First-principles data

Formula	Symmetry	System	Method	Remark	Formation energy [eV]
monoclinic Co-Pt-Ni compound Co<sub>2</sub>Pt<sub>3</sub>Ni<sub>4</sub>	C2/m, No. 12	neutral Co-on-Pt antisite defect (next to 4 Co, 6 Ni and 2 Pt), 36-atom cell, from the pure elements	DFT (r2SCAN)	doubtful: it includes the strain energy of another functional's geometry	0.2
orthorhombic calcium indium silicide (Ca<sub>5</sub>InSi<sub>2</sub>)	Fmmm, No. 69	neutral N interstitial, 32-atom cell, from the pure elements	PET-OMat-S (machine-learned potential)	-	-1.1
trigonal Ga<sub>2</sub>AlPAs<sub>2</sub>	P3m1, No. 156	neutral Al-site vacancy (next to 1 As and 3 P), 48-atom cell, from the pure elements	DFT (r2SCAN)	-	4.8
monoclinic sodium aluminum selenide (NaAlSe<sub>2</sub>)	C2/m, No. 12	neutral Se-site vacancy (3-fold site), 32-atom cell, from the pure elements	DFT-PBEsol	-	3.2
orthorhombic ruthenium silver copper oxide (RuAgCuO<sub>4</sub>)	Imma, No. 74	neutral Ag-on-Ru antisite defect, 28-atom cell, from the pure elements	r2SCAN+D3(BJ)-ATM	doubtful: it includes the strain energy of another functional's geometry	3.8
Ti5Al2C2N	R-3m	neutral Al vacancy, 40-atom cell, from the pure elements	SevenNet-0 (machine-learned potential)	-	2.2
tetragonal Ta-Rh-Co-Zn compound TaRhCoZn	I-4m2, No. 119	neutral Ta-site vacancy, 32-atom cell, from the pure elements	SOGGA	doubtful: it includes the strain energy of another functional's geometry	3.7
triclinic Y<sub>3</sub>PO<sub>3</sub>	P-1, No. 2	neutral O self-interstitial, 28-atom cell, from the pure elements	DFT (LDA)	doubtful: it includes the strain energy of another functional's geometry	-3.6
tetragonal V-Co-Ga compound VCo<sub>2</sub>Ga<sub>3</sub>	P4/mmm, No. 123	neutral vanadium-on-Co antisite defect, 24-atom cell, from the pure elements	DFT (r2SCAN)	doubtful	0.1
C40 NbGe<sub>2</sub>	-	neutral Ge-on-Nb antisite defect, 27-atom cell, Ge-rich	DFT-PBEsol	-	2.2
rhombohedral Bi<sub>2</sub>AsTe	R-3m, No. 166	neutral Bi-site vacancy, 32-atom cell, from the pure elements	PET-OMat-S (machine-learned potential)	-	0.0
monoclinic Sn<sub>3</sub>Ge<sub>8</sub>Si	Cm, No. 8	neutral Sn self-interstitial, 36-atom cell, from the pure elements	GAM	doubtful: it includes the strain energy of another functional's geometry	3.0
Ti6AuAs2	P31m	neutral Ti-on-As antisite, 27-atom cell, from the pure elements	DFT-PBEsol	-	3.7
rhombohedral lithium silver lead chloride (LiAgPb<sub>2</sub>Cl<sub>6</sub>)	R3, No. 146	neutral O interstitial, 40-atom cell, from the pure elements	LAK	doubtful: it includes the strain energy of another functional's geometry	0.9
In3GaAl4N8	P3m1	neutral N vacancy (site 4 of 8), 48-atom cell, from the pure elements	DFT-PBEsol	-	0.9
rhombohedral indium gallium aluminum nitride (In<sub>2</sub>Ga<sub>3</sub>AlN<sub>6</sub>)	R3, No. 146	neutral Ga-on-In antisite defect (site 1 of 2), 24-atom cell, from the pure elements	hybrid DFT (HSE06)	-	-1.5
La4RhGa3	Pmm2	neutral La vacancy (next to 5 Ga and 2 Rh), 32-atom cell, from the pure elements	DFT-PBEsol	-	2.6
Sr2Zr2Sb2OF2	I4/mmm	neutral F interstitial, 36-atom cell, from the pure elements	DFT (r2SCAN)	-	-3.3
trigonal indium manganese gallium fluoride (InMnGaF<sub>6</sub>)	P312, No. 149	neutral Li interstitial, 27-atom cell, from the pure elements	DFT-PBEsol	-	-0.7
trigonal tantalum tin selenide (Ta<sub>2</sub>Sn<sub>3</sub>Se<sub>10</sub>)	P-3m1, No. 164	neutral Ta-on-Sn antisite defect (site 2 of 2), 45-atom cell, from the pure elements	PET-OMat-S (machine-learned potential)	doubtful: it includes the strain energy of another functional's geometry	-1.2
monoclinic H<sub>2</sub>Ti<sub>6</sub>O<sub>13</sub>	C2/m, No. 12	neutral O-site vacancy (site 4 of 7), 42-atom cell, from the pure elements	r2SCAN+D3(BJ)	doubtful: it includes the strain energy of another functional's geometry	5.7
monoclinic Ga<sub>3</sub>Al<sub>3</sub>PAs<sub>5</sub>	Pm, No. 6	neutral Ga-site vacancy (next to 3 As and 1 P), 24-atom cell, from the pure elements	DFT (LDA)	doubtful: it includes the strain energy of another functional's geometry	3.7
Pd3InAs	P1	neutral In vacancy (site 1 of 2), 30-atom cell, from the pure elements	PET-OMat-S (machine-learned potential)	-	1.7
trigonal W<sub>2</sub>SSe<sub>2</sub>Te	P3m1, No. 156	neutral Se-site vacancy (site 1 of 2), 24-atom cell, from the pure elements	mBEEF	doubtful: it includes the strain energy of another functional's geometry	2.7